Simulation summary

a single gas-phase pair of neutral K and Ba atoms (lowest electronic state found, relative to the separate atoms) was studied in scalar-relativistic ωB97M-V (remark: not checked against measurements), where its interaction energy at a separation of 1.2 Å equals 94.22 eV, its interaction energy at a separation of 1.3 Å equals 67.80 eV, its interaction energy at a separation of 1.4 Å equals 49.41 eV, its interaction energy at a separation of 1.5 Å equals 35.97 eV, its interaction energy at a separation of 1.6 Å equals 26.53 eV and its interaction energy at a separation of 1.8 Å equals 14.84 eV.
gaseous W(CO)(NH3) (name: ammine(carbonyl)tungsten) was studied in r²SCAN-D4//ωB97X-D3(BJ) (remark: not checked against measurements; an electronic state is unsure), where its VDE (anion) equals 0.73 eV.
the H2O* + Br* → HBr* + OH* step on the (110) surface of Mo was studied in RPBE//rev-vdW-DF2, where its activation energy relative to the separately adsorbed reactants equals 1.45 eV.
The etch step *TiCl + *Cl → TiCl2(g) (the Ti is an adatom, and takes Cl from the terrace) on Cl-covered Ti(0001) (0.8 Cl atoms per nm² on the terrace) (1.19 nm² cell) was studied in r²SCAN+rVV10 (remark: not checked against measurements; r2SCAN+rVV10's magnetism here may be an artefact; the open-shell product is less sure), where its energy of reaction with the products at infinite separation equals 4.69 eV, its desorption energy of the volatile product equals 4.56 eV and its product desorption energy from the most stable adsorption geometry found equals 4.61 eV.
An O atom (bonded to 4 Zn; 3.44 Å from the defect) at an O vacancy (charge 0; the missing O was bonded to 1 Ga and 2 Zn; nearest metals Ga at 1.6 Å, Zn at 1.7 Å, Zn at 2.4 Å, Zn at 2.8 Å and Zn at 2.8 Å) in gallium zinc oxide (amorphous, 1 Ga per 5 Zn) was studied in HSE06 on r²SCAN geometries (remark: such values missed their lab check; a learned potential made the glass), where its ¹⁷O C_Q equals -2.32 MHz.
Within DD-PBE0 on HSE06 geometries, a vacancy of Ga in zinc-blende GaP (F-43m) (charge -2, spin 1/2, about C3v symmetry, nucleus: Ga with 4 P at 2.36 to 2.37 Å, 5.93 Å from the atom with the most spin, mean of 3 alike) is found to have a spin density integrated over the atom's Voronoi cell of 0.007 electrons.
The As(Ga) defect in α-GaN (charge +1, spin 1/2, about C3v symmetry, nucleus: Ga with 4 N at 1.93 to 2.01 Å, 3.86 Å from the atom with the most spin, mean of 6 alike) was studied in DD-PBE0 on HSE06 geometries (remark: this charge is never the stable one; the isotropic part lacks core polarization), where its Fermi contact term for ⁶⁹Ga equals -9.68 MHz and its Ga-69 dipolar hyperfine constant A_dip (A∥ = A_iso + 2A_dip) equals 0.38 MHz.
A surface Si atom (bonded to 4 Ni and Si, and to I of the adsorbate; level with the adsorbate-free surface's top heavy atom; one of 2 alike) beside intact adsorbed SiH2I2 on bare NiSi(010), in the setting Pnma, whose b is the shortest axis (coverage 0.89 per nm²) was studied in RPBE ΔSCF on r²SCAN+rVV10 geometries (remark: its lab check passed, but had no case like this; the thin slab distorts; the surface is metastable, as it has a lower form; partly dissociated, with a bond stretched by over 18%; at best metastable, as a reacted form is lower), where its Si 2p3/2 binding energy (referenced to the Fermi level, calibrated to one measured line) equals 99.71 eV and its Si 2p3/2 CLS relative to the substrate component equals 0.04 eV.
Within optB88-vdW//r²SCAN+rVV10, the reaction HfI4 → HfI3* + I* at a full inhibitor layer of butylphosphonic acid (bound by BuPO3H2 → PC4H10O3* + ½ H2; 5.4 per nm²), less one molecule per cell, on clean (110) facet of W (1.48 nm² cell) (remark: not checked against measurements; the inhibitors move aside, over an unknown barrier; the reference layer relaxed to a lower form; the top may be a constrained point on the way into the layer) is found to have a transition-state energy relative to the separated reactants of 0.86 eV and a change in transition-state energy on inhibition, inhibited minus uninhibited, most favourable site on each surface of 5.33 eV.
an anatase cell of 16 TiO2 units in which barium replaces 1 of the titanium atoms and 1 oxygen atom is missing (lowest arrangement found, stress-free, space group P1, the ideal anatase cell's axes a ≤ b, single domain at 0 K and fixed strain) was studied in r²SCAN+rVV10 with PBEsol's Born charges and ε∞ (remark: this method missed its lab check; the anatase cell is partly reconstructed; functionals disagree on whether it's polar; the cell is polar, so this may be a frozen ferroelectric's response), where its minimum eigenvalue of the total (electronic + ionic) dielectric tensor equals 25.8, its intermediate principal value of the static permittivity tensor equals 50.3 and its largest principal zero-frequency dielectric constant equals 75.0.
Within r2SCAN meta-GGA, the polar Pca2₁ phase of ZrO2 with 6.25 cat.% Ge ((001) film at -1% biaxial strain, one quasi-random Zr30Ge2O64 cell, uniform polarization reversal with oxygen crossing the cation planes, through Pbcm) (remark: the same calculation in r2SCAN+rVV10 missed its lab check; real films switch at far lower fields) is found to have an intrinsic coercive field from the maximum slope of the switching path, forward of 17.3 MV/cm and an Ec (intrinsic, max. path slope, backward) of 17.5 MV/cm.
Rh vacancy in RhAl (Pm-3m) was studied in r²SCAN + transition-state theory with r²SCAN vibrations (remark: this method missed its lab check on diffusion in compounds), where its log10(D_defect / cm² s⁻¹) at 300 °C equals -31.6.
One H2 molecule in amorphous ZrO2 was studied in r²SCAN+rVV10 (remark: not checked against measurements; a learned potential made the glass; for the intact gas, which may also react with the glass; in some cells the gas reacts beyond the saddle, or a lower path may be missing), where its energy barrier for permeation from the gas phase to the highest saddle point on the most favourable path through the glass, median across 5 simulation cells equals 2.02 eV, its E_top − E_gas for permeation, ZPE included (highest point of the easiest path through the glass above the free-gas level, 5-cell median) equals 2.20 eV, its diffusion energy barrier ΔE_diff (top of the easiest pathway through the glass, with the lowest-energy site as zero), median value for 5 cells equals 1.73 eV and its median ZPE-corrected diffusion barrier over 5 cells, from the most stable site to the highest point of the easiest path through the amorphous network equals 1.77 eV.
The Va(C) defect in C (Fd-3m) (net spin 0 μB at charge +2 and 1 μB at charge +1) was studied in HISS (remark: such values missed their lab check), where its ΔE_rel at q = +2, initial geometry q = +1 equals 0.13 eV, its S (q = +2, from the q = +1 geometry) equals 1.2, its effective vibrational quantum ħΩ at charge +2 along the generalized coordinate Q between charge states +2 and +1 equals 105 meV, its ΔE_rel at q = +1, initial geometry q = +2 equals 0.13 eV, its S (q = +1, from the q = +2 geometry) equals 1.2 and its effective vibrational quantum ħΩ at charge +1 along the generalized coordinate Q between charge states +2 and +1 equals 106 meV.
B(Mg)-Va(O) in B1 MgO (in its lowest form at each charge) was studied in HSE06 hybrid DFT (remark: not checked against measurements), where its (dE_f/dε_∥)_min over orientations, (001) biaxial strain, tension positive, q = +3, EF = E_VBM equals -210 meV/%, its maximum dE_f/dε over defect orientations for biaxial tensile strain in the (001) plane, q = +3, EF at the VBM equals -114 meV/%, its strain derivative of the defect formation energy for uniaxial stress along [110] (tensile strain positive), charge state +3, EF at the VBM, minimum over defect orientations equals -122 meV/% and its formation energy change per unit tensile strain under [110] uniaxial stress, highest value over orientations, q = +3, EF at the valence band maximum equals -35 meV/%.
Within r2SCAN meta-GGA, the Cu(Ni) defect in Ni2Si (Pnma) (the 4c Ni site whose nearest neighbor is Si at 2.29 Å) is found to have a relaxation volume V_rel calculated with a supercell of 192 lattice sites of 1.8 Å^3, a nearest defect atom–Si distance of 2.36 Å and a Bader net charge of the copper atom forming the defect of -0.11 e.
a free-standing (-111) slab of monoclinic (P21/c) HfO2 with 6 cation layers (bare, doped with 1 Ce for Hf per 44 Å² cell, dopants in the outermost cation layer) was studied in r²SCAN+rVV10 (remark: not checked against measurements), where its mean effective co-ordination number of cerium equals 5.2, its mean Ce bond distance equals 2.224 Å, its average Bader charge on the cerium atoms equals 2.37 e and its average change in the vectors between bonded atoms far from any dopant equals 0.01 Å.
Within HSE06 on r²SCAN geometries, an H atom (neighbours Ga at 1.67 Å (which has 4 O), In at 2.13 Å (5 O); nearest O at 2.69 and 2.71 Å) at an O vacancy holding one H (charge +1; as H on metal; the missing O was bonded to 1 In and 2 Ga; nearest metals Ga at 1.8 Å, Ga at 2.2 Å, In at 2.5 Å, Ga at 2.8 Å and In at 3.6 Å) in indium gallium oxide (amorphous, 1 In per 1 Ga) (remark: such values missed their lab check, which had only other elements; a learned potential made the glass) is found to have an electric quadrupole coupling constant C_Q of the ²H nucleus of 0.076 MHz and an electric field gradient asymmetry parameter of 0.06.
Within r²SCAN on r²SCAN+rVV10 geometries, reacted W(CO)6 (split into C5O5W (on Ru) and CO (on Ru)) on O-precovered Ru(0001) (0.25 ML, hcp sites, 2×2) (coverage 0.99 per nm²) (remark: other products may be lower) is found to have a work function (WF) of the surface with the adsorbed species of 5.41 eV.
gaseous AgI (name: silver monoiodide) was studied in CCSD(T)//ωB97X-D3(BJ) (remark: not checked against measurements; includes a large, rough spin-orbit shift), where its IP_ad equals 8.61 eV.
The reaction HF(g) → HF(surface, split or whole) on initially bare α-Al2O3(0001), after adsorbing 7.3 HF per nm² (1.37 nm² cell) was studied in RPBE//r²SCAN+rVV10 (remark: not checked against measurements; a rebuilt layer, which a real surface needn't reach), where its mean differential reaction energy over the range from zero to this coverage equals -1.61 eV and its mean reaction energy between 5.1 nm⁻² and this coverage equals -0.97 eV.
An H atom (neighbours Ga at 1.63 Å (which has 3 O), Zn at 1.76 Å (4 O); nearest O at 2.48 and 2.71 Å) at an O vacancy holding one H (charge +1; as H on metal; the missing O was bonded to 1 Ga and 2 Zn; nearest metals Zn at 2.1 Å, Ga at 2.2 Å, Zn at 2.5 Å, Zn at 3.3 Å and Ga at 3.8 Å) in underdense amorphous InGaZnO4 of density 5.53 g/cm³ was studied in HSE06 on r²SCAN geometries (remark: such values missed their lab check, which had only other elements; a learned potential made the glass; includes a lasting rearrangement of the glass), where its electric quadrupole coupling constant C_Q of the ²H nucleus equals 0.079 MHz and its electric field gradient asymmetry parameter equals 0.27.
Within a mean-field microkinetic model on rev-vdW-DF2 (worse than guessing on published processes), thermal ALD of Al3Ti on Al-terminated Al3Ti(110) from Ti(CH3CH(CH3)O)4, then Al(CH3)3 (doses: 10 Pa for 2 s then 100 Pa for 10 s, with 5 s purges) (remark: this model missed its lab check; the model has no sink for the precursor's carbon, so any that stays limits growth; saturation is unsure, as dense layers rebuild the surface; no growth of Al3Ti, with solid C favoured; that may be false, as this functional puts deposition too far uphill; not yet steady) is found to have a net Al growth per cycle at 200 °C of 0.00 atoms/nm² and a net Ti growth per cycle at 200 °C of 0.00 atoms/nm².
Within rev-vdW-DF2, Co(Me-amd) adsorbed on Co/Si-terminated CoSi2(110) (Me-amd: N,N'-dimethylacetamidinate) is found to have a net QTAIM charge on the adsorbate of -0.60 e, a work function shift on adsorption at 1 adsorbate per 1.21 nm² of -1.22 eV and a highest adsorbate normal-mode frequency (harmonic approximation) of 3061 cm-1.